Formula	Symmetry	Method	Formation energy from the elements [eV/atom]
Mg5ZrAg6	Immm	r²SCAN	-0.1
C11H22N2S4	P2_1, no. 4	r²SCAN+rVV10	-0.1
V3SeCl7	Cm, no. 8	r²SCAN+U+rVV10	-1.4
NbPt6Ga	P4/mmm	r²SCAN	-0.6
Au5Ga	Cmmm, no. 65	r²SCAN	0.0
La3Zn4Ge2	C2/m, no. 12	r²SCAN	-0.7
SrRu2Ga2B	P4/mmm, no. 123	r²SCAN	-0.5
MgPd2PtB	P4/mmm	r²SCAN	-0.5
MoCrP	P-62m, no. 189	r²SCAN	-0.4
BiCr2TiO8	Cmmm, no. 65	r²SCAN+U	-2.1
C11H8AuCl2N	Cc, no. 9	r²SCAN+rVV10	-0.1
LaNi2Al9	P6/mmm	r²SCAN	-0.4
La3PtAu2	Immm, no. 71	r²SCAN	-1.0
RbAg2PSe4	I222	r²SCAN+rVV10	-0.5
K2Sc2US6	C2/m, no. 12	r²SCAN+rVV10	-2.0
orthorhombic YP5O14	-	r²SCAN	-2.5